Task: estimate the r2SCAN result for Ti₂ReZn (P4/mmm).
Answer: R(450 nm) 55 %, R(550 nm) 48 %, R(633 nm) 49 % and R(650 nm) 49 %

Q: What does r2SCAN give for YScAu₆ (C2/m)?
A: The R(450 nm) is 40 %, the R(550 nm) is 51 %, the R(633 nm) is 56 % and the R(650 nm) is 58 %.

Q: What does r2SCAN give for La₂Pt₃Sn (P6₃/mmc)?
A: The R(450 nm) is 52 %, the R(550 nm) is 45 %, the R(633 nm) is 53 % and the R(650 nm) is 53 %.

Task: estimate the r2SCAN result for Hf2ZrTiN4 (P2/m).
Answer: R(450 nm) 66 %, R(550 nm) 81 %, R(633 nm) 87 % and R(650 nm) 87 %

Task: estimate the r2SCAN result for Sc3Rh4Cu (R-3m).
Answer: R(450 nm) 43 %, R(550 nm) 48 %, R(633 nm) 56 % and R(650 nm) 57 %

Q: What does r2SCAN give for Sr₂AuGa₇ (P4̄m2)?
A: The R(450 nm) is 58 %, the R(550 nm) is 59 %, the R(633 nm) is 59 % and the R(650 nm) is 59 %.

Task: estimate the r2SCAN result for Zr3SiC (Cmcm).
Answer: R(450 nm) 44 %, R(550 nm) 45 %, R(633 nm) 44 % and R(650 nm) 44 %

Task: estimate the r2SCAN result for ZrPd4As2 (P42/mnm).
Answer: R(450 nm) 47 %, R(550 nm) 50 %, R(633 nm) 55 % and R(650 nm) 56 %